{"compound": "Co2NP2Sr", "space_group": "I4/mmm", "method": "r2SCAN", "mean Bader basin volume (Sr) [Å³]": 15.8, "mean Bader basin volume (Co) [Å³]": 11.9, "mean Bader basin volume (P) [Å³]": 13.5, "mean Bader basin volume (N) [Å³]": 13.5}
{"compound": "As2Ca6NS", "space_group": "P21/c", "method": "r2SCAN", "mean Bader basin volume (Ca) [Å³]": 15.3, "mean Bader basin volume (As) [Å³]": 47.5, "mean Bader basin volume (N) [Å³]": 22.5, "mean Bader basin volume (S) [Å³]": 33.8}
{"compound": "Ca3Ag8Al", "space_group": "R3m", "method": "r2SCAN", "mean Bader basin volume (Ca) [Å³]": 14.8, "mean Bader basin volume (Ag) [Å³]": 22.9, "mean Bader basin volume (Al) [Å³]": 23.7}
{"compound": "AlPt5Sn", "space_group": "P4/mmm", "method": "r2SCAN", "mean Bader basin volume (Pt) [Å³]": 19.2, "mean Bader basin volume (Al) [Å³]": 5.0, "mean Bader basin volume (Sn) [Å³]": 16.1}
{"compound": "RhPdSn2", "space_group": "Pmc21", "method": "r2SCAN", "mean Bader basin volume (Rh) [Å³]": 19.1, "mean Bader basin volume (Pd) [Å³]": 19.4, "mean Bader basin volume (Sn) [Å³]": 18.8}
{"compound": "MoNiO6Ti", "space_group": "P42nm", "method": "r2SCAN+U", "mean Bader basin volume (Ni) [Å³]": 8.6, "mean Bader basin volume (Ti) [Å³]": 6.8, "mean Bader basin volume (Mo) [Å³]": 8.3, "mean Bader basin volume (O) [Å³]": 12.0}
{"compound": "AgSc2Zn3", "space_group": "Pmm2", "method": "r2SCAN", "mean Bader basin volume (Sc) [Å³]": 12.0, "mean Bader basin volume (Ag) [Å³]": 23.3, "mean Bader basin volume (Zn) [Å³]": 19.6}
{"compound": "S2SnY4", "space_group": "Cmcm", "method": "r2SCAN+rVV10", "mean Bader basin volume (Y) [Å³]": 18.7, "mean Bader basin volume (Sn) [Å³]": 43.7, "mean Bader basin volume (S) [Å³]": 27.6}
{"compound": "Ca3Si4Zn4", "space_group": "Immm", "method": "r2SCAN", "mean Bader basin volume (Ca) [Å³]": 13.5, "mean Bader basin volume (Zn) [Å³]": 16.3, "mean Bader basin volume (Si) [Å³]": 24.9}
{"compound": "VO(HPO4)·4H2O", "space_group": "P-1", "method": "r2SCAN+U+rVV10", "mean Bader basin volume (V) [Å³]": 7.3, "mean Bader basin volume (H) [Å³]": 1.7, "mean Bader basin volume (P) [Å³]": 2.8, "mean Bader basin volume (O) [Å³]": 15.7}
{"compound": "Cs2NpTe3", "space_group": "Cmcm", "method": "r2SCAN+rVV10", "mean Bader basin volume (Cs) [Å³]": 42.7, "mean Bader basin volume (Np) [Å³]": 26.7, "mean Bader basin volume (Te) [Å³]": 55.4}
{"compound": "As2CaRh", "space_group": "P4/nmm", "method": "r2SCAN", "mean Bader basin volume (Ca) [Å³]": 13.5, "mean Bader basin volume (Rh) [Å³]": 17.8, "mean Bader basin volume (As) [Å³]": 24.6}
{"compound": "A-site-ordered perovskite Cu3NaO12V4", "method": "r2SCAN", "mean Bader basin volume (Na) [Å³]": 7.3, "mean Bader basin volume (Cu) [Å³]": 9.1, "mean Bader basin volume (V) [Å³]": 6.5, "mean Bader basin volume (O) [Å³]": 10.6}
{"compound": "SrCaPd2Al4", "space_group": "Amm2", "method": "r2SCAN", "mean Bader basin volume (Sr) [Å³]": 19.5, "mean Bader basin volume (Ca) [Å³]": 15.3, "mean Bader basin volume (Pd) [Å³]": 34.0, "mean Bader basin volume (Al) [Å³]": 17.0}
{"compound": "CaGe2PtRh", "space_group": "I-4m2", "method": "r2SCAN", "mean Bader basin volume (Ca) [Å³]": 13.4, "mean Bader basin volume (Rh) [Å³]": 19.2, "mean Bader basin volume (Pt) [Å³]": 22.3, "mean Bader basin volume (Ge) [Å³]": 17.8}
{"compound": "Mg2NiPt", "space_group": "I4/mmm", "method": "r2SCAN", "mean Bader basin volume (Mg) [Å³]": 5.2, "mean Bader basin volume (Ni) [Å³]": 18.3, "mean Bader basin volume (Pt) [Å³]": 29.8}
{"compound": "InSbTe3", "space_group": "P21/m", "method": "r2SCAN+rVV10", "mean Bader basin volume (In) [Å³]": 20.3, "mean Bader basin volume (Sb) [Å³]": 25.4, "mean Bader basin volume (Te) [Å³]": 38.7}
{"compound": "IrLa3Pt2Sn3", "space_group": "P-62m", "method": "r2SCAN", "mean Bader basin volume (La) [Å³]": 21.2, "mean Bader basin volume (Ir) [Å³]": 24.5, "mean Bader basin volume (Pt) [Å³]": 27.6, "mean Bader basin volume (Sn) [Å³]": 23.1}
{"compound": "BaIrZn2In", "space_group": "P4/mmm", "method": "r2SCAN", "mean Bader basin volume (Ba) [Å³]": 28.7, "mean Bader basin volume (Ir) [Å³]": 27.1, "mean Bader basin volume (Zn) [Å³]": 21.0, "mean Bader basin volume (In) [Å³]": 26.4}
{"compound": "C11H15ClN4O", "space_group": "P-1", "method": "r2SCAN+rVV10", "mean Bader basin volume (C) [Å³]": 7.5, "mean Bader basin volume (H) [Å³]": 6.1, "mean Bader basin volume (O) [Å³]": 17.7, "mean Bader basin volume (N) [Å³]": 15.5, "mean Bader basin volume (Cl) [Å³]": 29.3}
{"compound": "Mo4O11", "space_group": "Cc", "method": "r2SCAN+U", "mean Bader basin volume (Mo) [Å³]": 9.9, "mean Bader basin volume (O) [Å³]": 15.9}
{"compound": "Hf2Au2Zn15", "space_group": "R-3m", "method": "r2SCAN", "mean Bader basin volume (Hf) [Å³]": 16.5, "mean Bader basin volume (Au) [Å³]": 21.0, "mean Bader basin volume (Zn) [Å³]": 13.9}
{"compound": "Y2MgVO6", "space_group": "C2/m", "method": "r2SCAN+U", "mean Bader basin volume (Y) [Å³]": 12.6, "mean Bader basin volume (Mg) [Å³]": 4.3, "mean Bader basin volume (V) [Å³]": 6.6, "mean Bader basin volume (O) [Å³]": 12.6}
{"compound": "CaOSiSr2", "space_group": "P4/mmm", "method": "r2SCAN", "mean Bader basin volume (Sr) [Å³]": 19.4, "mean Bader basin volume (Ca) [Å³]": 15.3, "mean Bader basin volume (Si) [Å³]": 49.9, "mean Bader basin volume (O) [Å³]": 15.7}
{"compound": "Fe3Te2", "space_group": "Ibam", "method": "r2SCAN+rVV10", "mean Bader basin volume (Fe) [Å³]": 12.4, "mean Bader basin volume (Te) [Å³]": 33.0}
{"compound": "Bi2CuTiO6", "space_group": "P21/c", "method": "r2SCAN+U", "mean Bader basin volume (Bi) [Å³]": 16.7, "mean Bader basin volume (Cu) [Å³]": 9.2, "mean Bader basin volume (Ti) [Å³]": 6.8, "mean Bader basin volume (O) [Å³]": 12.2}
{"compound": "La3YSe6", "space_group": "P21/c", "method": "r2SCAN+rVV10", "mean Bader basin volume (La) [Å³]": 22.4, "mean Bader basin volume (Y) [Å³]": 14.8, "mean Bader basin volume (Se) [Å³]": 35.5}
{"compound": "α-O4TeV", "method": "r2SCAN+U", "mean Bader basin volume (V) [Å³]": 7.1, "mean Bader basin volume (Te) [Å³]": 16.1, "mean Bader basin volume (O) [Å³]": 13.5}
{"compound": "La6P2RhS3", "space_group": "C2/m", "method": "r2SCAN+rVV10", "mean Bader basin volume (La) [Å³]": 22.4, "mean Bader basin volume (Rh) [Å³]": 31.3, "mean Bader basin volume (P) [Å³]": 31.2, "mean Bader basin volume (S) [Å³]": 29.3}
{"compound": "AsTe4V", "space_group": "C2/m", "method": "r2SCAN+rVV10", "mean Bader basin volume (V) [Å³]": 11.6, "mean Bader basin volume (As) [Å³]": 18.9, "mean Bader basin volume (Te) [Å³]": 34.6}
{"compound": "InK2P2S7", "space_group": "C2/m", "method": "r2SCAN+rVV10", "mean Bader basin volume (K) [Å³]": 21.9, "mean Bader basin volume (In) [Å³]": 15.1, "mean Bader basin volume (P) [Å³]": 10.6, "mean Bader basin volume (S) [Å³]": 31.6}
{"compound": "BiNbO6Sr2", "space_group": "Pn-3", "method": "r2SCAN", "mean Bader basin volume (Sr) [Å³]": 17.3, "mean Bader basin volume (Bi) [Å³]": 16.9, "mean Bader basin volume (Nb) [Å³]": 8.9, "mean Bader basin volume (O) [Å³]": 14.8}